* La2Si2O7 in non-crystalline form, across 5 models of 110 atoms each: rev-vdW-DF2 on r²SCAN+rVV10 geometries (remark: a learned potential made the glass) calculated median E_g(Γ), incl. tail states 3.98 eV